Compound, Space group, System, Functional, Result
Y3Cu4Si4, C2/m, -, optB88-vdW, average DOS within approximately ±0.4 eV of the Fermi level 0.242 states/eV per atom
Ca2RhNiGe2, P-4m2, "Pt substituting for Rh, 1 in 4", HSE03, average DOS within approximately ±0.4 eV of the Fermi level 0.646 states/eV per atom
Cr3Si-type Nb3Rh, -, "Sb_Nb, 1 in every 24 substituted", HSE03, average DOS within approximately ±0.4 eV of the Fermi level 0.638 states/eV per atom
Ru3Rh2Co5, P3m1, -, r2SCAN, average DOS within approximately ±0.4 eV of the Fermi level 1.059 states/eV per atom; spin polarisation of the electronic states near the Fermi level -10.92 %; maximum local spin moment 1.985 μB
Pd3Ag7, P-1, "Cd_Ag (site 3 of 4), 1 in every 21 substituted", HSE06, average DOS within approximately ±0.4 eV of the Fermi level 0.226 states/eV per atom
BaNi2SnSb, P4/nmm, -, HSE12, average DOS within approximately ±0.4 eV of the Fermi level 0.402 states/eV per atom
TaRu3B, Pm-3m, "Nb_Ta, 1 in every 8 substituted", rMS-RPBEl, average DOS within approximately ±0.4 eV of the Fermi level 0.291 states/eV per atom
Ba4ZnO, Cmcm, -, vdW-DF2, average DOS within approximately ±0.4 eV of the Fermi level 0.735 states/eV per atom
Ca4AuBi3, P4/mmm, "Hg_Au, 1 in every 4 substituted", optB86b-vdW, average DOS within approximately ±0.4 eV of the Fermi level 0.378 states/eV per atom
RhCo6Pt, P4/mmm, "Pd substituting for Pt, 1 in 4", PBEsol, average DOS within approximately ±0.4 eV of the Fermi level 1.260 states/eV per atom; spin polarisation of the electronic states near the Fermi level -44.58 %; total magnetization of the cell 45.06 μB; maximum local spin moment 1.771 μB
B19 TiPt, Pmma, -, SCAN, average DOS within approximately ±0.4 eV of the Fermi level 0.816 states/eV per atom
HfNb2P, Cmcm, "Ti_Hf, 1 in every 6 substituted", MS-PBEl, average DOS within approximately ±0.4 eV of the Fermi level 0.514 states/eV per atom
La2IrPt3Si4, P-4m2, "neutral La_Pt (4-fold site), periodic cell with 40 atoms", r2SCAN, average DOS within approximately ±0.4 eV of the Fermi level 0.418 states/eV per atom
ZrNi2Si2, I4/mmm, -, HSE06, average DOS within approximately ±0.4 eV of the Fermi level 0.397 states/eV per atom
VCo3, Pm-3m, "Rh_Co, 1 in every 24 substituted", r2SCAN, average DOS within approximately ±0.4 eV of the Fermi level 0.793 states/eV per atom
ScNb2Rh9, P4/mmm, "Pt_Rh (site 4 of 4), 5.56% Pt doping", r2SCAN, average DOS within approximately ±0.4 eV of the Fermi level 0.724 states/eV per atom
ScMnFe4, F-43m, "Ru_Fe, 1 in every 16 substituted", BEEF-vdW, average DOS within approximately ±0.4 eV of the Fermi level 1.050 states/eV per atom; spin polarisation of the electronic states near the Fermi level -5.86 %; total magnetization of the cell 41.46 μB; maximum local spin moment 3.526 μB
Ti6PtSn2, P-62m, -, rev-vdW-DF2, average DOS within approximately ±0.4 eV of the Fermi level 1.107 states/eV per atom
Pd2AuSe3, P-3m1, "neutral Pd interstitial, 36-atom cell", TM, average DOS within approximately ±0.4 eV of the Fermi level 0.351 states/eV per atom
La3Al2I2, P-1, -, r2SCAN+D3(BJ), average DOS within approximately ±0.4 eV of the Fermi level 0.575 states/eV per atom
2H-NbS2, P63/mmc, "Au_Nb, 1 in every 8 substituted", HSE06+D3(BJ), average DOS within approximately ±0.4 eV of the Fermi level 0.287 states/eV per atom
Nb3Si2, P4/mbm, "Na substituting for Si, 1 in 12", r2SCAN, average DOS within approximately ±0.4 eV of the Fermi level 0.498 states/eV per atom
shandite-type Pd3Tl2S2, -, "Sn_Tl (8-fold site), 1 in every 8 substituted", HSE12, average DOS within approximately ±0.4 eV of the Fermi level 0.340 states/eV per atom
Nb6AlGa, Pm-3, -, HSE06, average DOS within approximately ±0.4 eV of the Fermi level 0.948 states/eV per atom; ΔE_mix vs. Pm-3n Nb3Al and Pm-3n Nb3Ga -6.668 meV per atom